Computed values

rhombohedral Ge3 N8 Si3 [R$\bar{3}$m], neutral nitrogen vacancy (next to 3 Ge and 1 Si), 28 atoms per supercell, pure elements as reference by SevenNet-0 (machine-learned potential) → formation energy E$_{f}$ 2.63 eV